First-principles data

CuPt-type In$_{0.5}$Ga$_{0.5}$P, +2% biaxial strain parallel to (10$\bar{1}$0); DFT (r2SCAN); lattice constant c: 20.15 Å; density: 4.340 g/cm³; mean distance to the nearest neighbour: 2.428 Å; shortest distance from In to its first shell of neighbours: 2.516 Å; longest distance from In to its first shell of neighbours: 2.592 Å; strain normal to the (10-10) plane: -1.269 %
PtPd3Mn4 in I4/mmm, -2.4% uniaxial strain along [100]; DFT (r2SCAN); lattice constant c: 14.40 Å; density: 10.35 g/cm³; mean distance to the nearest neighbour: 2.685 Å; shortest distance from Mn to its first shell of neighbours: 2.684 Å; longest distance from Mn to its first shell of neighbours: 2.861 Å; mean transverse strain: 0.818 %
Cd3Hg3Se5Te in P3m1, -0.5% biaxial strain in the (10-10) plane; DFT (r2SCAN); lattice constant c: 21.45 Å; density: 6.730 g/cm³; mean distance to the nearest neighbour: 2.674 Å; shortest distance from Se to its first shell of neighbours: 2.645 Å; longest distance from Se to its first shell of neighbours: 2.685 Å; strain normal to the (10-10) plane: 0.610 %
cooperite (platinum(II) sulfide), -0.5% strain applied along the [100] axis; hybrid DFT (HSE06); lattice constant c: 6.070 Å; density: 10.15 g/cm³; mean distance to the nearest neighbour: 2.315 Å; shortest distance from Pt to its first shell of neighbours: 2.314 Å; longest distance from Pt to its first shell of neighbours: 2.317 Å; mean transverse strain: 0.104 % [expt.: unstrained PtS (cooperite, P42/mmc): a = 3.47, c = 6.11 Å (298 K, X-ray diffraction); unstrained PtS (tetragonal, P42/mmc): density 10.25 g/cm³ (298 K)]
LaAgTe in P4/nmm, #129, +1.5% strain applied along the [100] axis; DFT (r2SCAN); lattice constant c: 8.928 Å; density: 6.948 g/cm³; mean distance to the nearest neighbour: 3.224 Å; shortest distance from La to its first shell of neighbours: 3.253 Å; longest distance from La to its first shell of neighbours: 3.338 Å; mean transverse strain: -0.576 %
Ba$_2$VO$_4$ in I4/mmm, #139, +1% biaxial strain parallel to (100); DFT (r2SCAN); lattice constant c: 13.18 Å; density: 6.010 g/cm³; mean distance to the nearest neighbour: 2.161 Å; shortest distance from V to its first shell of neighbours: 1.883 Å; longest distance from V to its first shell of neighbours: 2.037 Å; strain normal to the (100) plane: -0.597 %
AlGaSnI$_6$ in R3, #146, +1% strain applied along the [1$\bar{1}$00] axis; r2SCAN+D3(BJ); lattice constant c: 23.38 Å; density: 4.372 g/cm³; mean distance to the nearest neighbour: 2.628 Å; shortest distance from I to its first shell of neighbours: 2.559 Å; longest distance from I to its first shell of neighbours: 2.667 Å; mean transverse strain: -0.199 %
VNbWC3 in I4mm, +1% uniaxial strain along [100]; DFT (r2SCAN); lattice constant c: 13.04 Å; density: 9.727 g/cm³; mean distance to the nearest neighbour: 2.098 Å; shortest distance from Nb to its first shell of neighbours: 2.103 Å; longest distance from Nb to its first shell of neighbours: 2.306 Å; mean transverse strain: -0.271 %
KTlI$_2$ in R3m, #160, +3% strain applied along the [11$\bar{2}$0] axis; DFT (r2SCAN); lattice constant c: 25.88 Å; density: 4.585 g/cm³; mean distance to the nearest neighbour: 3.539 Å; shortest distance from Tl to its first shell of neighbours: 3.526 Å; longest distance from Tl to its first shell of neighbours: 3.554 Å; mean transverse strain: -1.060 %
ordered PbSi$_{0.25}$Ge$_{0.75}$ in P3m1, #156, -0.75% biaxial strain parallel to (10$\bar{1}$0); DFT (r2SCAN); lattice constant c: 14.54 Å; density: 7.190 g/cm³; mean distance to the nearest neighbour: 2.644 Å; shortest distance from Ge to its first shell of neighbours: 2.416 Å; longest distance from Ge to its first shell of neighbours: 2.752 Å; strain normal to the (10-10) plane: 0.498 %
SrZn2GaSi in I4mm, +0.8% uniaxial strain along [100]; DFT (r2SCAN); lattice constant c: 10.65 Å; density: 5.376 g/cm³; mean distance to the nearest neighbour: 2.671 Å; shortest distance from Ga to its first shell of neighbours: 2.483 Å; longest distance from Ga to its first shell of neighbours: 2.588 Å; mean transverse strain: -0.167 %
LaCeTiAlO$_6$ in R3, #146; DFT-PBEsol (remark: doubtful); lattice constant c: 13.09 Å
GeTeH$_2$ in Cm, #8; r2SCAN+rVV10 (remark: doubtful: two programs disagree under rev-vdW-DF2); lattice constant c: 7.836 Å
MgSnO$_2$ in I4mm, #107, +0.5% biaxial strain parallel to (100); HSE06+D3; lattice constant c: 9.281 Å; density: 4.344 g/cm³; mean distance to the nearest neighbour: 2.046 Å; shortest distance from O to its first shell of neighbours: 2.009 Å; longest distance from O to its first shell of neighbours: 2.152 Å
TiNbVBi in I4/mmm, #139, +1% biaxial strain parallel to (100); DFT (r2SCAN); lattice constant c: 12.09 Å; density: 9.049 g/cm³; mean distance to the nearest neighbour: 2.796 Å; shortest distance from Bi to its first shell of neighbours: 2.952 Å; longest distance from Bi to its first shell of neighbours: 3.024 Å; strain normal to the (100) plane: -0.816 %
Cu4SSeTe2 in P3m1, +3% biaxial strain in the (10-10) plane; DFT (r2SCAN); lattice constant c: 13.85 Å; density: 5.912 g/cm³; mean distance to the nearest neighbour: 2.382 Å; shortest distance from Se to its first shell of neighbours: 2.333 Å; longest distance from Se to its first shell of neighbours: 2.404 Å; strain normal to the (10-10) plane: -4.460 %